First-principles data

formula  symmetry  system  method  remark  direct multiphonon capture cross-section at 300 K (electron capture at charge 0) [cm²]
diamond cubic Si  Fd-3m  C–N complex (C(i)–N(Si)), net spin 1 μB at charge 0 and 0 μB at charge -1  r²SCAN + one-dimensional multiphonon theory with HSE06 coupling  such values missed their lab check badly, and real capture can be far faster  1.2e-14